{"compound": "InHSeS", "space_group": "Cmc21, orthorhombic", "method": "HSE06", "calculated minimum vertical gap between the valence and conduction bands [eV]": 2.23}
{"compound": "IrGa3SeS2", "space_group": "Cm, monoclinic", "method": "r²SCAN+rVV10", "min ω_opt(Γ) [1/cm]": 106, "top of the phonon spectrum at Γ with the LO–TO correction applied [1/cm]": 380}
{"compound": "BaAuSF", "space_group": "Cmme", "method": "r²SCAN+rVV10", "cell volume per atom [A^3/atom]": 22}
{"compound": "TlAu3Ge", "space_group": "P4mm, tetragonal", "method": "GGA-PBE", "cell volume per atom [A^3/atom]": 23}
{"compound": "Ruddlesden-Popper SrLa2Al2O7", "space_group": "I4/mmm", "method": "r²SCAN, of the electrons alone, at long wavelengths", "index of refraction": 2.015, "birefringence magnitude": 0.000}
{"compound": "KScO2", "space_group": "R-3m", "method": "the Bethe-Salpeter equation (on r²SCAN's bands)", "lowest singlet exciton binding energy from the Bethe–Salpeter equation [eV]": 0.928, "first bright exciton energy above S_1 [meV]": 0.000, "total oscillator strength density of the lowest-lying bright exciton [per nm³]": 1.80, "oscillator strength of the first bright exciton along its strongest polarization direction [per nm³]": 2.7, "ΔE_ST [meV]": 179.2}
{"compound": "BaTe6", "space_group": "P4/mmm, tetragonal", "method": "r²SCAN+rVV10", "mass per unit volume [g/cm3]": 5.79, "energy relative to competing phases [meV per atom]": 219, "cohesive energy (E_coh) [eV atom⁻¹]": 2.87, "D(E_F) [per eV per atom]": 0.42}
{"compound": "PaGe", "space_group": "Fm-3m, cubic", "method": "r²SCAN", "cell volume per atom [A^3/atom]": 25}
{"compound": "Ni3Cs2S4", "space_group": "Fmmm, orthorhombic", "method": "r²SCAN", "heat of formation [eV atom⁻¹]": -0.9}
{"compound": "LiB2CN", "space_group": "Pmma, orthorhombic", "method": "r²SCAN+rVV10", "calculated energy band gap [eV]": 2.3}
{"compound": "chalcopyrite AgGaS2", "space_group": "I-42d", "method": "HSE06", "net magnetization [μB per atom]": 0.0}
{"compound": "NaSeCN", "space_group": "R3m, rhombohedral", "method": "r²SCAN", "cell volume per atom [A^3/atom]": 22}